IrPd3 (P-3m1) | PBEsol | electronic density of states near the Fermi level (within about 0.2 eV) 1.634 states/eV per atom | ⟨v_F⟩ 2.532 10⁵ m/s
TaSiC2 (P63mc), (10-10) surface, 8.3 Å film | PBEsol (remark: doubtful) | electronic density of states near the Fermi level (within about 0.2 eV) 0.190 states/eV per atom
CaPd2Ge2 (I4/mmm) | PBE | electronic density of states near the Fermi level (within about 0.2 eV) 0.544 states/eV per atom
Y2Ni2Al (Immm) | WC | electronic density of states near the Fermi level (within about 0.2 eV) 0.737 states/eV per atom
IrRh5 (C2/m), (100) surface, 19.9 Å film | RPBE | electronic density of states near the Fermi level (within about 0.2 eV) 1.433 states/eV per atom
TiMo2(010) surface (Fmmm), 4.6 Å film | PBE | electronic density of states near the Fermi level (within about 0.2 eV) 1.550 states/eV per atom
CoAl (R-3m), (11-20) surface, 8.1 Å film | PBEsol | electronic density of states near the Fermi level (within about 0.2 eV) 0.937 states/eV per atom | spin polarisation near the Fermi level -44.44 % | largest single-site spin moment (m_max) 1.116 Bohr magnetons
Mn2AlSb(100) surface (P21), 9.9 Å film | PBE | electronic density of states near the Fermi level (within about 0.2 eV) 0.708 states/eV per atom | spin polarisation near the Fermi level -41.79 % | largest single-site spin moment (m_max) 3.255 Bohr magnetons
Pt2GeSi(010) surface (Pmc21), 18.3 Å film | PBE | electronic density of states near the Fermi level (within about 0.2 eV) 0.384 states/eV per atom
CuAu3 (Pm-3m), (111) surface, 9.2 Å film | PBE+D3 (remark: doubtful) | electronic density of states near the Fermi level (within about 0.2 eV) 0.294 states/eV per atom
MoCrSi2 (P21) | PBE | electronic density of states near the Fermi level (within about 0.2 eV) 0.777 states/eV per atom | spin polarisation near the Fermi level 14.35 % | largest single-site spin moment (m_max) 1.060 Bohr magnetons
VCoSi(010) surface (Pnma), 8.8 Å film | r2SCAN | electronic density of states near the Fermi level (within about 0.2 eV) 1.066 states/eV per atom
TiNbO4 (Cmmm), (100) surface, 10.0 Å film | WC | electronic density of states near the Fermi level (within about 0.2 eV) 0.453 states/eV per atom
NiAs2 (nickel diarsenide), (001) slab, about 9 Å thick, with Co for the outermost Ni | PBE | electronic density of states near the Fermi level (within about 0.2 eV) 0.546 states/eV per atom
WIrO4(001) surface (P21/c), 10.4 Å film | r2SCAN (remark: doubtful) | electronic density of states near the Fermi level (within about 0.2 eV) 0.166 states/eV per atom
IrCoAl2, (110) slab, about 8 Å thick, with Ag for the outermost Al | LDA | electronic density of states near the Fermi level (within about 0.2 eV) 1.082 states/eV per atom | spin polarisation near the Fermi level -36.77 % | largest single-site spin moment (m_max) 1.217 Bohr magnetons
TaWO4(010) surface (Cmmm), 3.6 Å film | PBE | electronic density of states near the Fermi level (within about 0.2 eV) 0.469 states/eV per atom
PdTe2 (palladium ditelluride), (10-10) slab, about 10 Å thick | r2SCAN (remark: doubtful) | electronic density of states near the Fermi level (within about 0.2 eV) 0.250 states/eV per atom
Ga2PSb (P3m1) | PBE | electronic density of states near the Fermi level (within about 0.2 eV) 0.043 states/eV per atom
NiCuAl(110) surface (I4mm), 12.3 Å film | LDA | electronic density of states near the Fermi level (within about 0.2 eV) 0.441 states/eV per atom
Fe, (110) film, about 8 Å thick | WC | electronic density of states near the Fermi level (within about 0.2 eV) 1.214 states/eV per atom | spin polarisation near the Fermi level 8.76 % | largest single-site spin moment (m_max) 2.539 Bohr magnetons
IrNiSi2 (Pmc21) | PW91 | electronic density of states near the Fermi level (within about 0.2 eV) 0.335 states/eV per atom
AuBi2, (111) slab, about 8 Å thick, with Ag for the outermost Bi | LDA | electronic density of states near the Fermi level (within about 0.2 eV) 0.468 states/eV per atom
MgCu2O3(010) surface (Pmmn), 14.3 Å film | PBE | electronic density of states near the Fermi level (within about 0.2 eV) 0.388 states/eV per atom | largest single-site spin moment (m_max) 0.343 Bohr magnetons